HSEsol run on Ga₂AlAs₃ (Imm2), +1.6% (001) biaxial strain, out-of-plane dimension fixed finished: calculated direct band gap = 1.349 eV
GW (G₀W₀@PBE) run on MgHgS₂ (P-4m2), ε_biax = -3.6% in the (001) plane finished: calculated direct band gap = 1.960 eV